First-principles data

According to r2SCAN+U, ilmenite NiTiO3(10-14) surface (space group R-3) (O-terminated, with 2 O beneath) has a moment within spheres of topmost atoms (Ni) of 1.65 μB.